First-principles data

Calculations on an In atom (bonded to 5 O; 2.57 Å from the defect) at interstitial H (charge -1; as a hydroxyl; nearest metals Zn at 2.4 Å, In at 2.6 Å, In at 2.7 Å, In at 3.0 Å and In at 3.3 Å) in a-InGaZnO (In:Ga:Zn = 4:1:1) with LAK on r²SCAN geometries (remark: such values missed their lab check, which had only other elements; a learned potential made the glass; metals trap two of the electrons, and in HSE06 such forms are almost never as stable as charge +1; includes a lasting rearrangement of the glass) yield a ¹¹⁵In quadrupolar coupling constant C_Q of -134 MHz.
With r²SCAN+rVV10, we obtain for the band of the rock of CH3 bonded to Al (the lower in wavenumber of 2 such; 2 modes per cell) at the reacting site after the step Hf-O-H* + AlMe3 → Hf-O-AlMe2* + CH4 (earlier: HfCl4 binds at O-H and loses Cl as HCl, then H2O replaces the grafted group's Cl with OH, releasing HCl (three times)) on (101)-oriented alpha-cristobalite SiO2 with 4.9 Q3 Si-OH surface sites per nm² (cell covering 1.6 square nanometres) (remark: such values missed their lab check in r2SCAN+rVV10; the product may have lower forms) an intensity-weighted centroid of the harmonic frequencies of 607 cm-1 and an ω_harm (D in place of H) of 466 cm-1.